Calculated properties

monoclinic CuAsF$_{5}$ in C2/c, substitutional chlorine on the fluorine site (Cl$_{\mathrm{F}}$) (next to 1 As), 1 in 20 by r2SCAN+D3(BJ) (remark: not the ground state) => lattice constant a 6.893 angstrom, lattice parameter b 8.110 angstrom, cell length c 7.189 angstrom, average nearest-neighbor distance at the doped site 2.187 angstrom, change in cell volume per atom 6.133 %
rhombohedral NaLiCaMgBr$_{6}$ in R3 by PET-MAD-S 1.6 (machine-learned potential) => stiffness matrix element C44 14.73 GPa, max. Γ phonon freq. (computed cell) 251.7 cm-1, E$_{mix}$ (ref. Li$_{2}$CaMgBr$_{6}$ and Na$_{2}$CaMgBr$_{6}$, both R3) 6.452 meV per atom, VRH Poisson's ratio 0.283, speed of sound (longitudinal, polycrystalline) 3.437 km/s, aggregate shear-wave velocity V$_{S}$ 1.891 km/s
monoclinic Ti$_{3}$Nb$_{2}$C$_{4}$ in C2/m, (001) facet, 6.5 Å film by N12 => mean density of states in a window of roughly ±0.2 eV centred on E$_{F}$ 0.811 states/eV per atom
tetragonal ZrScCo$_{4}$Al$_{2}$ in P4/mmm by WC (remark: doubtful: it includes the strain energy of another functional's geometry) => formation energy per atom -0.45 eV atom⁻¹
Sc8C2O in C2/m, neutral C vacancy, 33-atom cell by hybrid DFT (HSE06) => mean density of states in a window of roughly ±0.4 eV centred on E$_{F}$ 0.819 states/eV per atom
orthorhombic Ca$_{8}$Pd$_{3}$Au$_{3}$Zn$_{2}$ in Fmm2 by DFT (r2SCAN) => average distance from Pd to its 2 nearest neighbors 2.712 angstrom
monoclinic ordered MgTe$_{0.5}$S$_{0.5}$ in Cm by TASK (remark: doubtful) => hole effective mass (harmonic mean over directions) 0.724 m0
Y3AsS2 in Immm by DFT-LDA => mean density of states in a window of roughly ±0.4 eV centred on E$_{F}$ 0.380 states/eV per atom
trigonal ordered Sr$_{0.5}$Ca$_{0.5}$ZnSn in P3m1 by DFT (r2SCAN) (remark: doubtful: it relaxed to a cell whose proportions differ from the given one's by over 8%) => stiffness matrix element C33 49.81 GPa, stiffness matrix element C44 30.98 GPa, VRH Poisson's ratio 0.191, speed of sound (longitudinal, polycrystalline) 4.187 km/s, aggregate shear-wave velocity V$_{S}$ 2.588 km/s, Debye temperature (elastic) 284.8 K
orthorhombic V$_{2}$TiO$_{5}$ in Cmcm, (010) facet, 9.6 Å film by HSE12 => largest single-site spin moment (m$_{max}$) 1.633 μ_B
rhombohedral SrMgPd$_{2}$ in R$\bar{3}$m, (11$\bar{2}$0) facet, 13.5 Å film by DFT (r2SCAN) => mean nearest-neighbour (NN) spacing 2.757 angstrom, slab thickness d between the centres of the outermost atoms 11.33 angstrom, minimum nearest-neighbour distance 2.611 angstrom
tetragonal WNi$_{2}$Cu in P4/mmm, (110) facet, 7.5 Å film by MS0 => mean density of states in a window of roughly ±0.2 eV centred on E$_{F}$ 0.664 states/eV per atom
tetragonal Cd$_{4}$FeOSe$_{4}$ in I$\bar{4}$ by DFT (PBEsol) (remark: without LO-TO splitting) => highest phonon wavenumber at q = 0 (without LO–TO splitting) 388 cm-1
Hf3Ti4C2N5 in R3m, Zr substituting for Hf (site 2 of 3), 11.1% Zr by DFT (r2SCAN) => lattice constant a 3.121 angstrom, cell length c 53.15 angstrom, average distance from the impurity site to the 6 nearest atoms 2.246 angstrom, change in cell volume per atom 0.135 %
orthorhombic Ba$_{2}$Pt$_{3}$ in Cmce, (110) facet, 7.3 Å film by hybrid DFT (HSE06) => theoretical energy gap 0.00 eV
monoclinic K$_{2}$Y$_{4}$Cu$_{4}$Se$_{9}$ in C2/m, neutral interstitial selenium (Se$_{\mathrm{i}}$), 38-atom cell by HSEsol => theoretical max. energy gap near E$_{F}$ 1.877 eV, theoretical gap between the highest occupied and lowest unoccupied levels 1.877 eV
tetragonal Mn$_{3}$Fe$_{4}$ in I4/mmm by DFT (PBEsol) (remark: without LO-TO splitting) => highest phonon wavenumber at q = 0 (without LO–TO splitting) 305 cm-1
tetragonal Ti$_{4}$Fe$_{5}$Ga in P4/mmm, (110) facet, 8.2 Å film by DFT (r2SCAN) (remark: doubtful) => net magnetization 0.54 Bohr magnetons per atom
La2C2N4O in C2/c, Sr substituting for La, 1 in 8 by DFT (r2SCAN) => theoretical max. energy gap near E$_{F}$ 3.829 eV, theoretical gap between the highest occupied and lowest unoccupied levels 0.000 eV
triclinic In$_{5}$AlP$_{4}$Sb$_{2}$ in P1, substitutional germanium on the phosphorus site (Ge$_{\mathrm{P}}$) (site 2 of 4), 1 in 8 by SG4 => substitution energy 1.09 eV
tetragonal SrRuZnP in P4/nmm, (100) facet, 11.8 Å film by r2SCAN+D3(BJ)-ATM => work function Φ 3.52 eV
tetragonal ScZr$_{4}$N$_{4}$ in I4/m, substitutional indium on the scandium site (In$_{\mathrm{Sc}}$), 1 in 4 by DFT (PBEsol) => mean density of states in a window of roughly ±0.4 eV centred on E$_{F}$ 0.386 states/eV per atom
triclinic HgTeCl in P$\bar{1}$, free-standing 2D crystal, 1 layer by rVV10 => VBM depth below vacuum 5.49 eV
rhombohedral Pt$_{3}$Cu$_{4}$Al in R3m, (11$\bar{2}$0) facet, 5.4 Å film by PET-OMAD-S (machine-learned potential) => specific surface energy 1.79 J/m²